{"formula": "orthorhombic BaTiO3", "case": "[001], [010] shear strain component = +5.4%", "xc": "PBEsol", "energy relative to the unstrained cell [meV/atom]": 3.609, "shear stress [GPa]": 2.139}
{"formula": "Hf2ZnAl", "sg": "Pmmm", "xc": "r2SCAN+D3(BJ)-ATM+SOC", "energy of formation [eV/atom]": -0.29}
{"formula": "YCr4Cu3O12", "sg": "Im-3", "xc": "r2SCAN", "remark": "doubtful", "lattice constant a [Å]": 7.244, "density [g/cm³]": 5.936, "mean distance to the nearest neighbour [Å]": 1.952}
{"formula": "In2TeSe", "sg": "P-6m2", "case": "P-6m2 configuration, 0% heteroatomic pairs", "xc": "PET-MAD-S 1.6+D3(BJ) (machine-learned potential)", "shear modulus (Hill average) [GPa]": 15.27, "Young's modulus (Hill average) [GPa]": 38.59, "elastic constant C11 [GPa]": 61.54, "elastic constant C12 [GPa]": 20.60, "elastic constant C13 [GPa]": 12.88, "elastic constant C33 [GPa]": 37.96}